Computed values

W$_{2}$Mo$_{2}$Co (Cm, monoclinic) by DFT (PBEsol) → DOS within ~0.2 eV of E$_{F}$ 0.964 states/eV per atom, DOS spin polarization near E$_{F}$ -16.15 %, G$_{H}$ 106.2 GPa, Young's modulus E in the Hill approximation 282.3 GPa, largest single-site spin moment (m$_{max}$) 1.302 μ_B, Poisson's ratio from the Hill-averaged bulk and shear moduli 0.330
Ti2PdSi2 (C2/m) by SG4 → DOS within ~0.4 eV of E$_{F}$ 0.609 states/eV per atom
La$_{4}$AgZn$_{3}$ (P4/mmm, tetragonal), substitutional Mg impurity at the Ag site, substitution level 1/4 by r²SCAN+D3(BJ)-ATM+SOC (remark: doubtful: it includes the strain energy of another functional's geometry) → ΔE$_{sub}$ 0.31 eV
RbAlPH (P63mc) by DFT (PBEsol) → calculated band gap E$_{g}$ 2.09 eV
CaPtGeSi2 (I4mm), (100) surface, 8.5 Å film by hybrid DFT (HSE06) (remark: doubtful) → DOS within ~0.2 eV of E$_{F}$ 0.261 states/eV per atom
Ba$_{2}$LaO$_{3}$, thin (001)-oriented layer, ≈12-Å-thick layer, indices in the ordered crystal's lattice basis by DFT (PBEsol) → DOS within ~0.2 eV of E$_{F}$ 0.335 states/eV per atom
FeCo2InN (P2/m), Cr substituting for Co, 1 in 12 by PBEsol+DMFT → largest persistent d-electron local moment in the paramagnet 2.414 μ_B, largest instantaneous d-shell moment m$_{inst}$ 2.988 μ_B
CaNi$_{4}$O$_{8}$ (R$\bar{3}$m, rhombohedral), substitutional Te impurity at the Ni site (site 1 of 2), substitution level 1/8 by hybrid DFT (HSE06) (remark: doubtful: the run may have ended in a false, metastable or unconverged electronic or spin state) → DOS within ~0.4 eV of E$_{F}$ 0.078 states/eV per atom, DOS spin polarization near E$_{F}$ 65.83 %
actinium oxybromide(101) slab (P4/nmm, tetragonal), d$_{slab}$ = 11.1 Å by HSE12s → IP 5.08 eV
Zr$_{2}$AgSe$_{4}$ (I4$_{1}$/amd, tetragonal), substitutional Au impurity at the Ag site, substitution level 1/4 by GFN1-xTB (tight binding) → DOS within ~0.4 eV of E$_{F}$ 1.938 states/eV per atom
Fr2AgF6 (Fm-3m), neutral Cu interstitial, 36-atom cell by DFT (r2SCAN) (remark: doubtful: the average over energy may be far from the value at the Fermi level itself, and can even change the other way) → DOS within ~0.4 eV of E$_{F}$ 0.105 states/eV per atom
TaNbCAs (P63mc) by DFT (PBEsol) → DOS within ~0.4 eV of E$_{F}$ 0.340 states/eV per atom